α-strontium pyrovanadate (P1̄); r2SCAN+SOC; SOC-induced valence-band spin splitting: 0.00 meV; valence-band spin-splitting coefficient α: 0.00 eV Å; spin splitting ΔCB: 0.00 meV; k-linear conduction-band spin-splitting coefficient: 0.00 eV Å